According to DFT-r2SCAN, LaCo2Zn (R3m) has an average atomic basin volume of lanthanum from Bader analysis of 24.2 Å3, an average atomic basin volume of cobalt from Bader analysis of 16.9 Å3 and an average atomic basin volume of zinc from Bader analysis of 17.6 Å3.
At the DFT-r2SCAN level, Mg17RhZn11 (Cm) shows an average atomic basin volume of magnesium from Bader analysis of 7.6 Å3, an average atomic basin volume of rhodium from Bader analysis of 42.8 Å3 and an average atomic basin volume of zinc from Bader analysis of 31.7 Å3.
According to DFT-r2SCAN, Ti4Co2In5 (P2/m) has an average atomic basin volume of titanium from Bader analysis of 11.7 Å3, an average atomic basin volume of cobalt from Bader analysis of 16.5 Å3 and an average atomic basin volume of indium from Bader analysis of 23.6 Å3.
According to DFT-r2SCAN, Zr3Cu2Zn9 (Immm, orthorhombic) has an average atomic basin volume of zirconium from Bader analysis of 15.5 Å3, an average atomic basin volume of copper from Bader analysis of 14.3 Å3 and an average atomic basin volume of zinc from Bader analysis of 15.6 Å3.
At the DFT-r2SCAN level, HfCo4Al8 (I4/mmm, tetragonal) shows an average atomic basin volume of hafnium from Bader analysis of 15.0 Å3, an average atomic basin volume of cobalt from Bader analysis of 22.1 Å3 and an average atomic basin volume of aluminum from Bader analysis of 8.9 Å3.
According to DFT-r2SCAN, BaAg4Al (P-6m2, hexagonal) has an average atomic basin volume of barium from Bader analysis of 27.5 Å3, an average atomic basin volume of silver from Bader analysis of 22.8 Å3 and an average atomic basin volume of aluminum from Bader analysis of 16.0 Å3.
At the DFT-r2SCAN level, NbRhIn (P63/mmc) shows an average atomic basin volume of niobium from Bader analysis of 15.3 Å3, an average atomic basin volume of rhodium from Bader analysis of 19.2 Å3 and an average atomic basin volume of indium from Bader analysis of 16.6 Å3.
According to r2SCAN+U, AgPuSnCl6 (P-31c, trigonal) has an average atomic basin volume of silver from Bader analysis of 19.5 Å3, an average atomic basin volume of plutonium from Bader analysis of 20.5 Å3, an average atomic basin volume of tin from Bader analysis of 22.7 Å3 and an average atomic basin volume of chlorine from Bader analysis of 32.3 Å3.
At the DFT-r2SCAN level, La4Pd12Cu (Im-3m, cubic) shows an average atomic basin volume of lanthanum from Bader analysis of 19.0 Å3, an average atomic basin volume of palladium from Bader analysis of 18.8 Å3 and an average atomic basin volume of copper from Bader analysis of 12.6 Å3.
At the DFT-r2SCAN level, Sc4AsSeS2 (P2/m, monoclinic) shows an average atomic basin volume of scandium from Bader analysis of 11.0 Å3, an average atomic basin volume of arsenic from Bader analysis of 28.9 Å3, an average atomic basin volume of selenium from Bader analysis of 28.5 Å3 and an average atomic basin volume of sulfur from Bader analysis of 25.4 Å3.
According to DFT-r2SCAN, Fe4CoIr (C2/m) has an average atomic basin volume of iron from Bader analysis of 11.0 Å3, an average atomic basin volume of cobalt from Bader analysis of 11.9 Å3 and an average atomic basin volume of iridium from Bader analysis of 18.0 Å3.
At the DFT-r2SCAN level, ScAg2Zn (I-4m2) shows an average atomic basin volume of scandium from Bader analysis of 11.4 Å3, an average atomic basin volume of silver from Bader analysis of 20.5 Å3 and an average atomic basin volume of zinc from Bader analysis of 17.4 Å3.
According to r2SCAN+rVV10, CsGa2PaBr8 (P-1, triclinic) has an average atomic basin volume of cesium from Bader analysis of 40.0 Å3, an average atomic basin volume of gallium from Bader analysis of 28.3 Å3, an average atomic basin volume of protactinium from Bader analysis of 18.9 Å3 and an average atomic basin volume of bromine from Bader analysis of 38.8 Å3.
At the DFT-r2SCAN level, Zr2Cr3Si (Cmcm) shows an average atomic basin volume of zirconium from Bader analysis of 15.8 Å3, an average atomic basin volume of chromium from Bader analysis of 15.4 Å3 and an average atomic basin volume of silicon from Bader analysis of 20.3 Å3.
At the DFT-r2SCAN level, MnTh2N4 (I4/mmm, tetragonal) shows an average atomic basin volume of manganese from Bader analysis of 6.9 Å3, an average atomic basin volume of thorium from Bader analysis of 17.6 Å3 and an average atomic basin volume of nitrogen from Bader analysis of 12.2 Å3.
At the DFT-r2SCAN level, KSbBrF3 (P-1, triclinic) shows an average atomic basin volume of potassium from Bader analysis of 20.2 Å3, an average atomic basin volume of antimony from Bader analysis of 18.5 Å3, an average atomic basin volume of bromine from Bader analysis of 39.5 Å3 and an average atomic basin volume of fluorine from Bader analysis of 15.5 Å3.
According to DFT-r2SCAN, BaYMg2Au4 (R-3m, rhombohedral) has an average atomic basin volume of barium from Bader analysis of 28.6 Å3, an average atomic basin volume of yttrium from Bader analysis of 15.5 Å3, an average atomic basin volume of magnesium from Bader analysis of 7.2 Å3 and an average atomic basin volume of gold from Bader analysis of 33.2 Å3.
According to DFT-r2SCAN, Rb2AgF6 (I4/mmm) has an average atomic basin volume of rubidium from Bader analysis of 25.0 Å3, an average atomic basin volume of silver from Bader analysis of 10.7 Å3 and an average atomic basin volume of fluorine from Bader analysis of 16.0 Å3.
At the DFT-r2SCAN level, La3Sc2Mg3 (Immm, orthorhombic) shows an average atomic basin volume of lanthanum from Bader analysis of 32.8 Å3, an average atomic basin volume of scandium from Bader analysis of 26.6 Å3 and an average atomic basin volume of magnesium from Bader analysis of 28.3 Å3.
At the DFT-r2SCAN level, RbB3N2H12 (P21/c, monoclinic) shows an average atomic basin volume of rubidium from Bader analysis of 28.2 Å3, an average atomic basin volume of boron from Bader analysis of 2.9 Å3, an average atomic basin volume of nitrogen from Bader analysis of 12.8 Å3 and an average atomic basin volume of hydrogen from Bader analysis of 8.9 Å3.
According to r2SCAN+rVV10, C8H8OS (P21/c) has an average atomic basin volume of carbon from Bader analysis of 10.3 Å3, an average atomic basin volume of hydrogen from Bader analysis of 5.9 Å3, an average atomic basin volume of oxygen from Bader analysis of 16.5 Å3 and an average atomic basin volume of sulfur from Bader analysis of 26.5 Å3.
According to DFT-r2SCAN, Ti2Fe3Ir (P63/mmc, hexagonal) has an average atomic basin volume of titanium from Bader analysis of 10.7 Å3, an average atomic basin volume of iron from Bader analysis of 13.4 Å3 and an average atomic basin volume of iridium from Bader analysis of 21.8 Å3.
At the r2SCAN+rVV10 level, Ba2Cu2NpSe5 (C2/m) shows an average atomic basin volume of barium from Bader analysis of 26.5 Å3, an average atomic basin volume of copper from Bader analysis of 14.4 Å3, an average atomic basin volume of neptunium from Bader analysis of 20.1 Å3 and an average atomic basin volume of selenium from Bader analysis of 31.1 Å3.
At the DFT-r2SCAN level, Ti6PdAu (Pm-3, cubic) shows an average atomic basin volume of titanium from Bader analysis of 12.9 Å3, an average atomic basin volume of palladium from Bader analysis of 25.9 Å3 and an average atomic basin volume of gold from Bader analysis of 27.4 Å3.
At the r2SCAN+rVV10 level, MgSnSb (Cm) shows an average atomic basin volume of magnesium from Bader analysis of 8.3 Å3, an average atomic basin volume of tin from Bader analysis of 34.3 Å3 and an average atomic basin volume of antimony from Bader analysis of 53.1 Å3.
According to DFT-r2SCAN, Cu6TaVS8 (P-4m2) has an average atomic basin volume of copper from Bader analysis of 13.8 Å3, an average atomic basin volume of tantalum from Bader analysis of 12.9 Å3, an average atomic basin volume of vanadium from Bader analysis of 9.1 Å3 and an average atomic basin volume of sulfur from Bader analysis of 27.0 Å3.
According to DFT-r2SCAN, Y2AgIn3 (Fmmm, orthorhombic) has an average atomic basin volume of yttrium from Bader analysis of 18.0 Å3, an average atomic basin volume of silver from Bader analysis of 25.5 Å3 and an average atomic basin volume of indium from Bader analysis of 28.4 Å3.
At the DFT-r2SCAN level, trechmannite (AgAsS2) shows an average atomic basin volume of silver from Bader analysis of 19.9 Å3, an average atomic basin volume of arsenic from Bader analysis of 21.2 Å3 and an average atomic basin volume of sulfur from Bader analysis of 23.6 Å3.
According to DFT-r2SCAN, Ca3LaAl8 (P3m1) has an average atomic basin volume of calcium from Bader analysis of 14.5 Å3, an average atomic basin volume of lanthanum from Bader analysis of 24.3 Å3 and an average atomic basin volume of aluminum from Bader analysis of 23.9 Å3.
At the DFT-r2SCAN level, YCrO4F (C2/m, monoclinic) shows an average atomic basin volume of yttrium from Bader analysis of 11.9 Å3, an average atomic basin volume of chromium from Bader analysis of 7.2 Å3, an average atomic basin volume of oxygen from Bader analysis of 16.1 Å3 and an average atomic basin volume of fluorine from Bader analysis of 16.0 Å3.
According to DFT-r2SCAN, Ca5GaAl4Si5 (P-6m2) has an average atomic basin volume of calcium from Bader analysis of 14.7 Å3, an average atomic basin volume of gallium from Bader analysis of 23.3 Å3, an average atomic basin volume of aluminum from Bader analysis of 13.8 Å3 and an average atomic basin volume of silicon from Bader analysis of 35.9 Å3.
At the DFT-r2SCAN level, LiLa2Ni4Si3 (P-4m2, tetragonal) shows an average atomic basin volume of lithium from Bader analysis of 3.2 Å3, an average atomic basin volume of lanthanum from Bader analysis of 20.5 Å3, an average atomic basin volume of nickel from Bader analysis of 16.3 Å3 and an average atomic basin volume of silicon from Bader analysis of 17.4 Å3.